## Ir2Rh4Al3Ge3 [Pmmm]
DFT (PBEsol) results
lowest optical phonon at the zone centre (negative if imaginary): 43.06 cm⁻¹

## Cu1 F6 Rb1 [No. 166]
optB88-vdW results
lowest optical phonon at the zone centre (negative if imaginary): -79.59 cm⁻¹

## Sr4CuAuAs2 [P4/mmm]
DFT (PBEsol) results
lowest optical phonon at the zone centre (negative if imaginary): 48.56 cm⁻¹

## K2NaSbO4 [I-4]
DFT (PBEsol) results
lowest optical phonon at the zone centre (negative if imaginary): 36.21 cm⁻¹
mean electronic relative permittivity: 2.792
long-wavelength refractive index (mean over directions): 1.671
birefringence (extraordinary less ordinary index): -0.007